tetragonal Mg₂La₂Sb₂N (I4/mmm) by PET-OMAD-S (machine-learned potential) (remark: without LO-TO splitting) -> highest-frequency Γ mode without LO–TO splitting 345 cm^-1
rhombohedral InGa₆P₅As₂ (R3m), -2.25% [11-20] uniaxial strain, lateral dimensions fixed by HSE06 hybrid DFT (remark: without LO-TO splitting) -> highest-frequency Γ mode without LO–TO splitting 393 cm^-1
rhombohedral Pb₄CdSTe₄ (R3m), [11-20]–[1-100] shear strain: +3.6% by PET-OMat-S (machine-learned potential) (remark: without LO-TO splitting) -> highest-frequency Γ mode without LO–TO splitting 189 cm^-1
hexagonal NbTe (P-6m2) by MACE-MPA-0 (machine-learned potential) (remark: without LO-TO splitting) -> highest-frequency Γ mode without LO–TO splitting 184 cm^-1
PdAu2Zn2 (R-3m), -1.5% biaxial strain in the (0001) plane by MACE-MPA-0 (machine-learned potential) (remark: without LO-TO splitting) -> highest-frequency Γ mode without LO–TO splitting 168 cm^-1
AgCd2GaS4 (Pmn21) by r2SCAN meta-GGA (remark: without LO-TO splitting) -> highest-frequency Γ mode without LO–TO splitting 348 cm^-1
Zr3CoPtNiAl3 (P-6) by MACE-MPA-0 (machine-learned potential) (remark: without LO-TO splitting) -> highest-frequency Γ mode without LO–TO splitting 301 cm^-1
double perovskite Ba₂ScNbO₆ by GGA-PBEsol (remark: without LO-TO splitting) -> highest-frequency Γ mode without LO–TO splitting 789 cm^-1
trigonal Pt₃CuAl₂ (P3m1), ε_biax = +1.2% in the (0001) plane by r2SCAN meta-GGA (remark: without LO-TO splitting) -> highest-frequency Γ mode without LO–TO splitting 402 cm^-1
monoclinic AuTe₂S (Cm) by GGA-PBEsol (remark: without LO-TO splitting) -> highest-frequency Γ mode without LO–TO splitting 241 cm^-1
orthorhombic Nb₄Mo₃Ru (Pmmm) by HSE06 hybrid DFT (remark: without LO-TO splitting) -> highest-frequency Γ mode without LO–TO splitting 263 cm^-1
tetragonal Ba₂AgCuTe₂F₂ (P-4m2), at a pressure of 4 GPa by GGA-PBEsol (remark: without LO-TO splitting) -> highest-frequency Γ mode without LO–TO splitting 260 cm^-1